We ran rev-vdW-DF2 on the band of the Si-N stretch of NH2 bonded to Hf and Si (one mode per cell) at the reacting site after the step N-H* + Hf(NEtMe)4 → N-Hf(NEtMe)3* + HNEtMe on NH2-terminated α-cristobalite SiO2(101) (4.9 NH2/nm²) (computational cell 1.6 nm² in area) (remark: not checked against measurements; one of several forms of this termination; the product may have lower forms; less sure, as it couples to atoms that were held) and found that its infrared intensity I⊥ (per cell, field perpendicular to the surface plane) is 71 km/mol.
We ran r2SCAN+rVV10 on the band of the rock of SbH2 bonded to Si (one mode per cell) at the reacting site after the step SbH3(g) → SbH2* + H* (at two bonded surface atoms (bare Si and bare Si)) on otherwise H-covered Si(110) (1.3 nm² cell) (remark: not checked against measurements; the product may have lower forms) and found that its infrared intensity I⊥ (per cell, field perpendicular to the surface plane) is 1.0 km/mol.
When the band of the rock of NH2 bonded to Si (mixed with the bend of NH bonded to two Si; the lower in wavenumber of 2 such; one mode per cell) at the reacting site before the step N-MoF5* + NH3 → N-MoF4(NH2)* + HF (earlier: MoF6 binds at N-H and loses F as HF; one surface proton had also moved) on (0001) surface of β-Si3N4 bearing 6.0 NH2 and 6.0 NH per square nanometer (computational cell 1.5 nm² in area) is calculated with r2SCAN+rVV10 (remark: not checked against measurements), the infrared intensity I⊥ (per cell, field perpendicular to the surface plane) is 0.5 km/mol.
When the band of the Hf-O stretch of O bonded to Hf and Mo (mixed with the antisymmetric Hf-O stretch of OH bonded to two Hf; one mode per cell) at the reacting site after the step O-H* + MoO2Cl2 → O-MoO2Cl* + HCl on hydroxylated monoclinic HfO2(001), with 7.6 bridging OH per nm² (1.1 nm² cell) is calculated with DFT-PBEsol (remark: not checked against measurements; the product may have lower forms; less sure, as it couples to atoms that were held), the infrared intensity I⊥ (per cell, field perpendicular to the surface plane) is 2.7 km/mol.